Crystal & Symmetry & System & Functional & Remark & Result \\
\hline
monoclinic MgCd$_{2}$O$_{3}$ & #9 & - & PBEsol & - & formation enthalpy -1.5 eV atom⁻¹ \\
tetragonal MgZn$_{4}$Se$_{5}$ & #119 & -4.5% biaxial strain in the (001) plane & HISS & - & calculated band gap 3.1 eV \\
rhombohedral In$_{2}$Ga$_{5}$N$_{6}$Sb & #160 & - & PET-OMAD-S (machine-learned potential) & - & formation enthalpy -0.3 eV atom⁻¹ \\
tetragonal SrLi$_{2}$O$_{2}$ & #141 & - & HSE06 & - & formation enthalpy -2.1 eV atom⁻¹ \\
SrZrP2O8 & P-3 & - & PBEsol & - & formation enthalpy -2.9 eV atom⁻¹ \\
trigonal RbGeSbBr$_{6}$ & #149 & -1% uniaxial strain along [0001] & r²SCAN & - & calculated E$_{g}$^dir 2.985 eV \\
trigonal Ir$_{2}$Ni & #164 & +2% uniaxial strain along [11-20] & LDA & without LO-TO splitting & highest Γ-point phonon frequency 280 1/cm \\
orthorhombic InGa$_{2}$As$_{3}$ & #21 & - & PBEsol & doubtful: the gap is so narrow that the bands may be crossed or inverted & calculated E$_{g}$^dir 0.030 eV \\
monoclinic Ba$_{4}$Mg$_{2}$BiAsSb$_{2}$ & #6 & - & HSE12s & - & calculated band gap 1.0 eV \\
B3PAsSb & P3m1 & +1.6% uniaxial strain along [0001] & sX-LDA & - & calculated E$_{g}$^dir 1.923 eV \\
monoclinic KAlS$_{2}$ & #15 & - & r2SCAN+D3(BJ) & doubtful: it includes the strain energy of another functional's geometry & formation enthalpy -1.6 eV atom⁻¹ \\
orthorhombic Pb$_{4}$Se$_{2}$STe & #65 & - & r²SCAN & doubtful: the cell and its end members may not have kept one structure & mixing enthalpy with respect to Cmmm Pb$_{4}$Se$_{3}$Te and Cmmm Pb$_{4}$S$_{3}$Te -7.612 meV/atom \\